Crystal  Space group  System  Method  Remark  Result
AuAl3In2Se8  P-4, no. 81  -  PBEsol  -  calculated smallest direct gap 0.694 eV
YZr2Co4Zn  R-3m, no. 166  -  MACE-MPA-0 (machine-learned potential)  doubtful: it relaxed to a cell whose proportions differ from the given one's by over 8%  formation energy -0.19 eV per atom
ordered NaBa0.5Sr0.5BO3  C2/m, no. 12  C2/m configuration, 40% heteroatomic pairs  HSE06+BSE  -  binding energy of the lowest direct exciton 0.752 eV; refractive index at 589 nm with excitons 1.783
Y5LiIn4  P4/mmm, no. 123  -  PBEsol  -  volume 25.1 Å³ per atom